Simulation summary

* D019 Ti₃In (space group P6₃/mmc), Ca at the In position, 1 of 6 replaced: DFT-PBEsol near-Fermi-level density of states (DOS, window half-width ≈ 0.4 eV) 1.284 states/eV per atom